Computed values

formula; symmetry; case; method; remark; result
CuAl2; I4/mcm; Pd on Al's site; r²SCAN; not checked against measurements; "E_f − E_f,min for Pd sites, Cu-rich limit bounded by zero native defect formation energy 0.00 eV; E_f − E_f,min for Pd sites, Al-rich limit bounded by zero native defect formation energy 1.30 eV; defect formation energy relative to the lowest-energy Pd site, with chemical potentials halfway between their extremes 0.64 eV"
RuAl; Pm-3m, cubic; palladium replacing aluminum; r²SCAN; not checked against measurements; "E_f − E_f,min for Pd sites, Ru-rich limit bounded by zero native defect formation energy 1.42 eV; E_f − E_f,min for Pd sites, Al-rich limit bounded by zero native defect formation energy 3.32 eV; defect formation energy relative to the lowest-energy Pd site, with chemical potentials halfway between their extremes 2.37 eV"
NiSi; Pnma, orthorhombic; palladium replacing silicon; GGA-PBEsol; not checked against measurements; "E_f − E_f,min for Pd sites, Ni-rich limit bounded by zero native defect formation energy 0.00 eV; E_f − E_f,min for Pd sites, Si-rich limit bounded by zero native defect formation energy 3.84 eV; defect formation energy relative to the lowest-energy Pd site, with chemical potentials halfway between their extremes 1.78 eV"